Computed values

Task: estimate the r2SCAN result for TiTaMoCo (space group P4mm).
Answer: volume per atom 15.1 Å^3/atom